DFT results

With RPBE//rev-vdW-DF2, we obtain for the surface reaction CH₃NC(CH₂)NCH₃* → CH₃NC(CH₂)NCH₂* + H* over θ-CuAl₂(101) (Al/Cu termination) (remark: not checked against measurements) a ΔEr (each adsorbed species calculated separately) of 0.30 eV.

Calculations on the surface reaction SiClI₂_ads → SiI₂_ads + Cl_ads on NiSi(010) terminated by both Ni and Si atoms (axis convention b < a < c) with RPBE//rev-vdW-DF2 (remark: not checked against measurements) yield a ΔEr (each adsorbed species calculated separately) of -0.74 eV.

With PBE0-D3(BJ) on r2SCAN+rVV10 geometries, we obtain for the reaction Mg-O + NH3 → Mg-NH2 + H-O of one molecule with one Mg-O bond in amorphous CaMgSi₂O₆ network (arithmetic mean across 3 typical bonds) (remark: the same calculation in r2SCAN+rVV10 missed its lab check on reaction energies; a learned potential made the glass; the search is unsure in glasses with a metal; many such bonds gave no path; at some sites the attacked bond doesn't fully break; at some sites the product is barely a minimum) a ΔEr with respect to the isolated gas molecule and the empty glass host (exothermic if < 0) of 1.58 eV.

Calculations on cleavage of NH₂* into NH* and H* on Mo(321) with 14.4 NH per nm² preadsorbed (supercell area of 1.11 nm²) with optB88-vdW//rev-vdW-DF2 (remark: not checked against measurements; the search may have missed a lower arrangement of the layer) yield a ΔEr (each adsorbed species calculated separately) of 0.13 eV.

Calculations on CCCHO* → CHCC* + O* on Ir(100) with RPBE//rev-vdW-DF2 (remark: not checked against measurements) yield a ΔEr (each adsorbed species calculated separately) of 0.37 eV.

With optB88-vdW//rev-vdW-DF2, we obtain for loss of one H atom from adsorbed CHCHNH₂ to the surface, forming CHCHNH* and H*, on Al-terminated Ni₂Al₃(101̄1) (remark: not checked against measurements) a ΔEr (each adsorbed species calculated separately) of -0.72 eV.

Calculations on the reaction CHCHCHCHC* → CHCHCHC* + CH* on Al/Cu-terminated η2-CuAl(001) (axes b < c < a) with RPBE//rev-vdW-DF2 (remark: not checked against measurements) yield a ΔEr (each adsorbed species calculated separately) of 0.55 eV.

Calculations on the reaction I* + H* → HI(g) (recombinative desorption) at the two atoms of one dimer (Ge-I and Sn-H) on otherwise Cl-covered Ge(001) with a (2×1) reconstruction (2.56 nm² supercell) with r2SCAN+rVV10 (remark: not checked against measurements) yield an energy of reaction to the separated products of 1.84 eV, a pre-desorption reaction energy (to adsorbed products) of 1.03 eV and an energy cost of desorbing the gaseous product from the surface of 0.81 eV.

Calculations on AlHI₂(ads) → AlI₂(ads) + H(ads) on Al-terminated D023-ZrAl₃(110) with RPBE//rev-vdW-DF2 (remark: this method puts whole depositions too far uphill) yield a ΔEr (each adsorbed species calculated separately) of 0.12 eV.

With optB88-vdW//rev-vdW-DF2, we obtain for Al(CH₃)₂* → Al(CH₃)* + CH₃* on Al/Ru-terminated RuAl(110) (remark: this method puts whole depositions too far uphill) a ΔEr (each adsorbed species calculated separately) of -0.15 eV.

Calculations on the reaction CHCHO* → CHCO* + H* on Rh(100) with optB88-vdW//rev-vdW-DF2 (remark: not checked against measurements) yield a ΔEr (each adsorbed species calculated separately) of -0.07 eV.

Calculations on the reaction SiI3N(CH3)2* → N(CH3)2* + SiI3* on Si-terminated hexagonal MoSi2(10-11) with optB88-vdW//rev-vdW-DF2 (remark: not checked against measurements; the surface itself rearranges; an adsorbate has partly split) yield a ΔEr (each adsorbed species calculated separately) of -1.02 eV.

Calculations on the reaction Ga-O + H2S → Ga-SH + H-O of one molecule with one Ga-O bond in amorphous Ga₂O₃ network (one typical bond, r = 1.85 Å, θ(Ga–O–Ga) = 126°, nearest neighbors of attacked Ga: 5 O, of leaving O: 2 Ga) with r2SCAN+rVV10 (remark: this method missed its lab check on reaction energies; a learned potential made the glass; other bonds change too; the search is unsure in glasses with a metal; the attacked bond doesn't fully break) yield a ΔEr with respect to the isolated gas molecule and the empty glass host (exothermic if < 0) of 0.66 eV.

Calculations on the etch step (*O)2Si(OH)2 + HF(g) + NH3(g) → (*O)2SiF(OH) + H2O(g) + NH3(g) (HF replacing OH, with NH3 as the proton's relay) on hydroxylated (0001) surface of α-quartz SiO₂ with 9.7 geminal silanol groups nm⁻² (1.44 nm² supercell) with ωB97M-V//r2SCAN+rVV10 (remark: not checked against measurements) yield an E_rxn, isolated reactants to isolated products of -0.09 eV, a reaction energy from the separated reactants to the adsorbed products, before desorption of -0.81 eV and a desorption energy of the two gaseous products together of 0.71 eV.

With optB88-vdW//rev-vdW-DF2, we obtain for PF* dissociation to F* and P* on the Si-terminated Mo₅Si₃(110) surface (remark: not checked against measurements) a ΔEr (each adsorbed species calculated separately) of -1.08 eV.

Calculations on the etch step H(g) → H (on its neighbour Si), with the surface's Ge-Si parted (the first reaction of H• near the Ge-Si back bond of (*Si)2GeF2; once the site has reacted with 1 F2) on Si₀.₅Ge₀.₅(100) 2×1 with a single F bonded to each dimer atom (near the site: one Si atom starts bonded to Si at 2.35, Ge at 2.39, Ge at 2.39, Ge at 2.40 Å, 1.22 nm² cell) with HSE06-D3(BJ)//r2SCAN+rVV10 (remark: not checked against measurements; one random arrangement of the alloy) yield a reaction energy relative to the separated reactants of -0.90 eV.

With rev-vdW-DF2//r2SCAN+rVV10, we obtain for the etch step SF4(g) → 2 F (each on 1 Hf) + SF2 (on 1 O), with the surface's O-Hf formed, and Hf-O and Hf-O parted (SF4 breaking its S-F bond) on clean surface of amorphous HfO₂ (1.19 nm² supercell) (remark: not checked against measurements; one patch of a glass that a learned potential made) a reaction energy relative to the separated reactants of -3.27 eV.

Calculations on loss of one H atom from adsorbed CH₃C(CH₃)NH to the surface, forming CH₃C(CH₃)N* and H*, on Al-terminated NiAl(100) with r2SCAN+rVV10//rev-vdW-DF2 (remark: not checked against measurements) yield a ΔEr (each adsorbed species calculated separately) of -0.09 eV.

Calculations on the reaction ZrCpCl* → Zr(Cp)* + Cl* on Si-terminated ZrSi2(021) (axes c < a < b) with RPBE//rev-vdW-DF2 (remark: this method puts whole depositions too far uphill) yield a ΔEr (each adsorbed species calculated separately) of -0.24 eV.

With r2SCAN+rVV10, we obtain for the etch step *Ga + *NH2 + HF(g) + HF(g) → *Ga-F + HF(g) + NH3(g) (HF turning NH2 into NH3, with a second HF as the proton's relay) on NH₂/H-terminated GaN(101̄0) (one NH₂ per surface Ga, one H per surface N) (cell area 0.99 nm²) (remark: not checked against measurements) an E(separated products) − E(separated reactants) of -0.93 eV, a reaction energy from separated reactants to adsorbed products of -1.92 eV and a desorption energy E_des of both gas-phase products of 0.98 eV.

With HSE06-D3(BJ)//r2SCAN+rVV10, we obtain for the etch step (*N)SiF3 + Cl2(g) → *NCl + SiClF3(g) (Cl2 breaking the last Si-N back bond; once the site has reacted with 2 HF; the site also has a dative bond) on β-Si₃N₄(0001) with surface group densities of 6.0 nm⁻² for NH₂ and 6.0 nm⁻² for NH (cell area 1.50 nm²) (remark: not checked against measurements; other bonds change too; the by-product is still bonded; the reference surface relaxed to a lower form) a reaction energy from separated reactants to adsorbed products of -0.56 eV and an energy required to desorb the volatile reaction product of 0.66 eV.

With HSE06-D3(BJ)//r2SCAN+rVV10, we obtain for the reaction O-H* + TaF5 → O-TaF4* + HF (first ligand exchange) on hydroxylated α-phase Al₂O₃(0001) at 15.3 bridging OH per nm² (cell area 1.37 nm²) (remark: not checked against measurements) an E(separated products) − E(separated reactants) of -1.70 eV, a reaction energy from isolated reactants to adsorbed products (before desorption) of -2.38 eV and a ΔE for desorption of the volatile product of 0.68 eV.

With RPBE//r2SCAN+rVV10, we obtain for the etch step *GeF + *O + HF(g) + HF(g) → *GeF-F + *O-H + HF(g) (HF splitting its H-F bond over GeF and O, with a second HF as the proton's relay) on fluorinated rutile GeO₂(110) with 5.6 terminal and 5.6 bridging F per nm² (cell area 1.07 nm²) (remark: not checked against measurements; other bonds change too; sensitive to the slab's thickness) an E(separated products) − E(separated reactants) of 1.19 eV, a reaction energy from separated reactants to adsorbed products of 1.20 eV and an energy required to desorb the volatile reaction product of -0.02 eV.

With rev-vdW-DF2, we obtain for the reaction HfI4* + SiH3* → HfI3* + SiH3I* on Si-terminated HfSi(210) (axes b < c < a) (remark: this method puts whole depositions too far uphill) a ΔEr (each adsorbed species calculated separately) of 0.25 eV.